Computed values

Compound & Symmetry & System & Theory & Work function [eV] \\
\hline
BaPtZnIn(11-20) slab & R3m & 9.0 Å film & vdW-DF-cx & 3.28 \\
TiCu2 & - & (10-10) film, about 7 Å thick & r²SCAN & 4.85 \\